Calculated properties

PBEsol on r2SCAN+rVV10 geometries run on free-standing (110) slab of tetragonal (P42/nmc) Hf₀.₅Zr₀.₅O₂ with 4 cation layers, indexed on a 3.6 × 3.6 × 5.2 Å cell, Hf and Zr in alternate planes, with 2 H2O taken up on each face per 26 Å² cell (remark: not checked against measurements; sensitive to the arrangement of H) finished: magnitude of the difference between its faces' vacuum levels = 0.00 eV
r2SCAN+rVV10 run on SiH2 adsorbed on Ir(111), with a quarter layer of O in fcc hollows (2×2), coverage 0.98 per nm², intact (remark: at best metastable, as a reacted form is lower in r2SCAN+rVV10; a bond of the surface opens) finished: shortest bond from adsorbate Si to surface Ir = 2.35 Å, shortest bond from adsorbate Si to surface O = 1.70 Å, largest change in Si-H bond length on adsorption = -0.036 Å
r2SCAN+rVV10 run on a-HfO₂ with an OH site density of 6.7 sites/nm², reaction O-[C3H9Si]* + Hf(NMe2)4 → O-Hf(NMe2)3* + [C3H9Si]NMe2 (Hf(NMe2)4 = tetrakis(dimethylamido)hafnium) at a full inhibitor layer of (diethylamino)trimethylsilane (bound by SiMe3(NEt2) + H* → SiC3H9* + C4H11N; 2.5 per nm²), less one molecule per cell,, 1.19 nm² cell (remark: an unconfirmed saddle; one patch of a glass that a learned potential made; other bonds change too) finished: Bader charge of the reacting O atom at the transition state = -1.54 e, Bader charge of the reacting Si atom at the transition state = 2.93 e, Bader charge of the reacting Hf atom at the transition state = 2.46 e, Bader charge of the reacting N atom at the transition state = -1.28 e
PBEsol ΔSCF on r2SCAN+rVV10 geometries run on bare α-Al2O3(0001), Si atom (bonded to N and 3 C; one of 2 alike) of intact adsorbed SiMe3(NHSiMe3), coverage 0.73 per nm² (remark: its lab check passed, but had no case like this) finished: core-level Si 2p3/2 binding energy (from the vacuum level of the adsorbate-free surface, calibrated to one measured line) = 106.24 eV
r2SCAN meta-GGA run on interstitial F in amorphous InGaZnO4 of low density (5.24 g/cm³), at a site where it rests at charge -1 as a fluoride ion, with F bonded to Ga at 2.00 Å, In at 2.13 Å, Fermi level at the conduction band minimum, against ½F2 (remark: a learned potential made the glass; not checked against measurements; one site in one model) finished: formation energy (charge -1) = -3.50 eV
r2SCAN meta-GGA run on AlN (aluminum nitride), nickel atom occupying an aluminum lattice site (Ni_Al) finished: local moment on the Ni atom (charge +1, in its PAW sphere) = 1.30 μB, local moment on the Ni atom (charge 0, in its PAW sphere) = 1.79 μB, local moment on the Ni atom (charge -1, in its PAW sphere) = 1.56 μB, local moment on the Ni atom (charge -2, in its PAW sphere) = 0.94 μB
harmonic transition-state theory on optB88-vdW//rev-vdW-DF2 run on Langmuir-Hinshelwood step O* + C5H5* → OH* + cyclo[CCHCHCHCH]* on the (111) facet of Mo (remark: the same calculation in rev-vdW-DF2 missed its lab check on barriers; the barrier may be far too high, as the path may not begin at the reactant's lowest pose) finished: log10 of the forward rate constant in s⁻¹ (200 °C, per site at unit coverages) = -0.4, log10 of the forward rate constant in s⁻¹ (300 °C, per site at unit coverages) = 1.9, log10 of the forward rate constant in s⁻¹ (400 °C, per site at unit coverages) = 3.5, log10 of the backward rate constant in s⁻¹ (300 °C, per site at unit coverages) = 7.0
HSE06 hybrid DFT run on Si dangling bond (backed by two Ge and one Si) with added O near the interface of HfO2/SiO2 on Si0.75Ge0.25(001) strained to Si, 0.6 Å into the Si0.75Ge0.25 from interface 4, the lower (001) face of Si0.75Ge0.25 against SiO2 (remark: one site in one model; the site was built around H, so may be tight; a lower structure may be missing; the passivant also bonds to other atoms; not checked against measurements) finished: passivation reaction energy (negative if exothermic) exchanging atoms with O2 molecules (Fermi level at mid-gap of Si0.75Ge0.25) = -4.80 eV, passivation reaction energy (negative if exothermic) from H2O, releasing H2 (Fermi level at mid-gap of Si0.75Ge0.25) = -2.18 eV
r2SCAN meta-GGA run on Si₀.₅Ge₀.₅(100)-2×1 passivated with one hydrogen atom per dimer atom, recoil ejection of GeH from the surface, kick along the outward normal to the group GeH as a whole, which has 1 Ge-Ge and 2 Ge-Si bonds to the surface and whose Ge lies 1.46 Å below the highest atom, 1.22 nm² cell at 0 K (remark: on a coarse k-mesh that may miss the band edges) finished: calculated band gap of the slab (before the kick) = 1.71 eV
DFT-LDA run on Hf₀.₅Zr₀.₅O₂ in the polar orthorhombic phase (space group Pca2_1, No. 29) with uncompensated V_O on 1.56% of O sites, (001) film at +2% biaxial strain, one quasi-random Hf16Zr16O63 cell (remark: not checked against measurements) finished: mean static permittivity (at fixed strain) = 24.8, static permittivity normal to the film (at fixed strain) = 24.5, mean optical permittivity = 5.58, static permittivity along the long axis a (at fixed strain) = 21.8, static permittivity along b (at fixed strain) = 28.0, static permittivity along the polar axis c (at fixed strain) = 24.5
ωB97M-V with measured sublimation enthalpies and rev-vdW-DF2's formation energy of the solid run on reaction Co(tmeda)Cl2(g) + 4 SiH3Cl(g) → CoSi2(s) + tmeda(g) + 2 SiHCl3(g) + 5 H2(g), tmeda: tetramethylethylenediamine (remark: this method missed its lab check) finished: reaction enthalpy at 298 K = -2.23 eV
HSE06 on r2SCAN geometries run on a-In–Ga–Zn–O with cation ratio In:Ga:Zn = 1:1:4, O atom (bonded to 4 Zn; 3.40 Å from the defect) at an O vacancy (charge +2; the missing O was bonded to 1 In, 1 Ga and 2 Zn; nearest metals Zn at 1.7 Å, Zn at 2.1 Å, Ga at 2.3 Å, In at 2.7 Å and Zn at 3.1 Å) (remark: such values missed their lab check; a learned potential made the glass) finished: quadrupole coupling C_Q of ¹⁷O = -2.55 MHz
ωB97M-V//r2SCAN+rVV10 run on a-TiO₂ with an OH site density of 4.1 sites/nm², aniline adsorbed, 1.46 nm² cell (remark: not checked against measurements; one patch of a glass that a learned potential made) finished: molecular adsorption energy (negative if bound) = -1.37 eV
r2SCAN meta-GGA run on C (space group Fd-3m), interstitial H next to interstitial H, charge 0, C3v symmetry, local vibrational mode: the 2nd highest of 3, shared by the defect's H and H finished: isotope shift of the harmonic wavenumber (D in place of H at both of the defect's H) = -988.5 cm-1, harmonic H/D wavenumber ratio (D in place of H at both of the defect's H) = 1.369, isotope shift of the harmonic wavenumber (¹³C in place of ¹²C at a C 1.01 Å from the defect's H) = -7.3 cm-1
PBE0-D3(BJ)//ωB97X-D3(BJ) run on gas-phase dissociative electron attachment e⁻ + Hf(NEt2)3 → Hf(NEt2)2⁻ + NEt2 (remark: not checked against measurements) finished: thermochemical threshold energy at 0 K = 3.77 eV
r2SCAN+rVV10 run on slab model of the monoclinic ZrO₂ (110) surface (P21/c, free-standing, 8 cation layers), with 3 H2O taken up on each face per 39 Å² cell (remark: not checked against measurements) finished: energy relative to the bulk monoclinic (P21/c) phase and free H2O at 0 K = -81.3 meV per cation
PBEsol (partly with r2SCAN force constants) + T-matrix and Boltzmann transport run on ZnO (zinc(II) oxide), beryllium atom occupying a zinc lattice site (Be_Zn), neutral, 1e20 defects/cm³, averaged over directions (remark: the same calculation in r2SCAN missed its lab check) finished: lattice thermal conductivity at 200 K = 58.7 W/(m K), lattice thermal conductivity at 400 K = 27.3 W/(m K), lattice thermal conductivity at 600 K = 17.0 W/(m K)
ωB97M-V/C-PCM//B3LYP-D4 with no outer waters and a literature proton hydration energy run on formation of the [WO₂(C₃H₂O₄)(OH)(H₂O)]⁻ anion by H⁺ release from aqueous [WO₂(C₃H₃O₄)(OH)(H₂O)], ligand, in any protonation state: malonate (remark: the same calculation in ωB97M-V/SMD missed its lab check) finished: pKa at 25 °C = -4.6
transition-state theory on r2SCAN+rVV10 run on CH₂-bridged OSG (SiCOH) with CH₂ at 25% of the bridging sites (modeled as Si₃₂C₁₆O₄₈H₃₂), reaction Si-O + H2O → Si-OH + H-O of one molecule with one Si-O bond, at one 1.62 Å bond picked for a low product, with the attacked Si bonded to 4 O, and the leaving O to 2 Si at an angle of 162° to the bond (remark: not checked against measurements; the glass is a bond-switching model; may be several orders of magnitude too high; no tunnelling or back reaction) finished: log10 of the rate constant in s⁻¹ (once the molecule is beside the bond, 25 °C) = -8.8, log10 of the rate per bond in s⁻¹ (in equilibrium with the gas at 1 bar, 25 °C) = -9.8
PW6B95-D3(BJ)//ωB97X-D3(BJ) run on gas-phase reaction Al(CH3CH(CH3)O)(CH3)2 + cyclo[NHSiH2NHSiH2] → Al(cyclo[NSiH2NHSiH2])(CH3)2 + CH3CH(CH3)OH, second reactant: a molecular model of a silazane ring of two Si; surface modeled: silicon nitride (remark: not checked against measurements; the saddle lies below the separated products; a structure keeps a stray imaginary mode) finished: activation enthalpy at 298 K (from separated reactants, singlet path) = -34.8 kJ/mol
r2SCAN-D4/SMD//B3LYP-D4 run on aqueous cleavage of the Si-C bond of SiF-CH2 at a corner of the cage Si4(CH2)6, whose other corners bear H (a cluster model of SiC) by HF, 3 further explicit waters, etchant at 1 mol/L, associative path (remark: this method missed its lab check; in ωB97M-V/SMD it lies below a neighboring minimum, so is no barrier from that side; a structure keeps a stray imaginary mode) finished: Gibbs energy of the first transition state relative to the separated reactants (Si-F forms and 2 H transfers, 25 °C) = 124.9 kJ/mol
transition-state theory on r2SCAN+rVV10 run on bare Ru(0001) surface, HfCl4 adsorbed on a full inhibitor layer of 1-hexyne (bound by BuCCH → C6H9* + ½ H2; 6.3 per nm²), 1.57 nm² cell, gas at 10 Pa (remark: not checked against measurements; with estimated vibrations) finished: log10 of the equilibrium fractional coverage by the intact molecule, ignoring reactions (250 °C) = -10.2
rev-vdW-DF2//r2SCAN+rVV10 run on bare TiN(100), reaction [C4H9O3P]H* + MoCl5 → [C4H9O3P]MoCl4* + HCl at a full inhibitor layer of butylphosphonic acid (bound by BuPO3H2 → PC4H10O3* + ½ H2; 5.6 per nm²), less one molecule per cell,, 1.78 nm² cell (remark: not checked against measurements; an unconfirmed saddle) finished: transition-state energy (relative to the separated reactants) = 0.10 eV
r2SCAN on r2SCAN+rVV10 geometries run on (2×1)-reconstructed Si(100) surface with one Si–NH₂ and one Si–H per dimer, all Si–NH₂ on the same side of the row, O atom (bonded to Mo; one of 2 alike) of intact adsorbed MoO2Cl2, coverage 0.85 per nm² (remark: at best metastable, as a reacted form is lower; less sure, as electrons probably drifted into a level that the hole pulls down) finished: Bader charge of O (with the core hole, counting its charge) = -0.57 e, adsorbate's gain of Bader electrons with the core hole (which overstates the charge transfer) = 0.23